Compound, Case, Functional, Remark, Result
amorphous InGaZnO4 with 6.9 OH per nm², "band of the symmetric Si-C stretch of CH3 bonded to Si (one mode per cell) at the reacting site after the step O-H* + SiMe3(NMe2) → O-SiMe3* + HNMe2, 1.2 nm² cell", rev-vdW-DF2, "such values missed their lab check in r2SCAN+rVV10; one small patch, and a learned potential made the glass; the product may have lower forms", harmonic normal-mode frequency 612 cm⁻¹
WF6 on Ge(100)-(2×1) bearing a SH–H pair on every dimer in the same-side (non-alternating) arrangement along the row, 0.78 intact molecules per nm², r2SCAN+rVV10, "the gap nearly closes, so it's sensitive to the cell and method", "d_min(F_ads···Ge_surf), nonbonded 3.19 Å; largest W-F bond length change, adsorbed minus free molecule 0.011 Å"